DFT-LDA gives trigonal Se (P3221) (-3.6% biaxial strain in the (0001) plane, other dimensions held) (remark: without LO-TO splitting) a top zone-centre optical mode of 198 cm^-1. In the lab, unstrained Se (trigonal, P3121) shows a highest zone-centre phonon of 237 cm⁻¹ (A1 mode, Raman scattering).